First-principles data

interstitial H in amorphous In-Mg-O with an In/Mg atomic ratio of 5/1, 145-atom sample no. 4
functional: DFT-r2SCAN
remark: a learned potential made the glass; the activation energy is too high, to judge by measurements on In-Ga-Zn oxides
long-range migration barrier from the deepest site (charge +1): 0.98 eV

an O vacancy in amorphous In-Zn oxide (In:Zn = 1:2), 156-atom sample no. 5
functional: HSE06 (relaxed in HSE06)
remark: a learned potential made the glass; not checked against measurements; corrected for the glass's own relaxation
long-range migration barrier from the deepest site (charge +2): 1.55 eV

oxygen vacancy (V_O) in amorphous indium gallium zinc oxide with In:Ga:Zn = 10:1:1, 177-atom sample no. 1
functional: DFT-r2SCAN
remark: a learned potential made the glass; not checked against measurements; a lower path may be missing
long-range migration barrier from the deepest site (charge +2): 1.66 eV

interstitial hydrogen in amorphous indium tin zinc oxide (In:Sn:Zn = 3:1:2), 145-atom sample no. 6
functional: HISS
remark: a learned potential made the glass; the activation energy is too high, to judge by measurements on In-Ga-Zn oxides
long-range migration barrier from the deepest site (charge +1): 1.27 eV

interstitial H in amorphous In-Sn-O with an In/Sn atomic ratio of 5/1, 155-atom sample no. 3
functional: HSE06 (relaxed in HSE06)
remark: a learned potential made the glass; the activation energy is too high, to judge by measurements on In-Ga-Zn oxides
long-range migration barrier from the deepest site (charge +1): 1.40 eV